| crystal | case | functional | remark | result |
|---|---|---|---|---|
| elementary step CH3CHCH* + * → CH2CHCH* + H* on Ir(100) | - | harmonic transition-state theory on optB88-vdW//rev-vdW-DF2 | the same calculation in rev-vdW-DF2 missed its lab check on barriers | log₁₀ of the forward rate constant kf (s⁻¹) at 200 °C 8.3; log₁₀ of the forward rate constant kf (s⁻¹) at 300 °C 9.0; log₁₀ of the forward rate constant kf (s⁻¹) at 400 °C 9.5; log10(k_rev/s⁻¹) at 300 °C, per site at unit coverages 3.9 |
| scission of surface-bound RhCl(PF3)2 into surface-bound RhCl(PF3) and PF3 on Rh(211) | - | harmonic transition-state theory on optB88-vdW//rev-vdW-DF2 | the same calculation in rev-vdW-DF2 missed its lab check on barriers; a bond is so stretched that an adsorbate may be little more than its pieces; it probably has a faster way to split; no saddle, as the path falls straight to the products | log₁₀ of the forward rate constant kf (s⁻¹) at 200 °C 10.5; log₁₀ of the forward rate constant kf (s⁻¹) at 300 °C 10.9; log₁₀ of the forward rate constant kf (s⁻¹) at 400 °C 11.2 |
| CH3CH2OH(ads) → CH3CH2O(ads) + H(ads) on Mo(110) at a (CH3)3CN precoverage of 2.9 nm⁻² | 1.75 nm² cell | harmonic transition-state theory on optB88-vdW//rev-vdW-DF2 | the same calculation in rev-vdW-DF2 missed its lab check on clean surfaces' barriers | log₁₀ of the forward rate constant kf (s⁻¹) at 200 °C 9.3; log₁₀ of the forward rate constant kf (s⁻¹) at 300 °C 9.8; log₁₀ of the forward rate constant kf (s⁻¹) at 400 °C 10.1; log10(k_rev/s⁻¹) at 300 °C, per site at unit coverages -3.3 |